First-principles data

When the etch step (*O)3SiH + HF(g) → (*O)2SiHF + *OH (HF breaking the Si-O back bond) on α-cristobalite SiO₂(101) at a single-silanol coverage of 4.9 groups/nm² (1.63 nm² cell) is calculated with HSE06-D3(BJ)//r²SCAN+rVV10 with a CCSD(T) cluster correction (remark: r2SCAN+rVV10 missed its lab check on barriers), the activation barrier (from the adsorbed state) is 1.65 eV, the transition-state energy (relative to the separated reactants) is 1.02 eV and the reverse barrier is 0.93 eV.

We ran HSE06-D3(BJ)//r²SCAN+rVV10 with a CCSD(T) cluster correction on the reaction Cl* + H* → HCl(g) (recombinative desorption) at the two atoms of one dimer (Si-Cl and Si-H) on otherwise Cl-covered Si(001)-2×1 (2.36 nm² cell) (remark: r2SCAN+rVV10 missed its lab check on barriers; the saddle may be that of another motion) and found that its activation barrier is 2.59 eV, its reverse barrier (from the adsorbed products) is 0.12 eV and its overall barrier (largest rise from any state to a later one, desorption included) is 2.96 eV.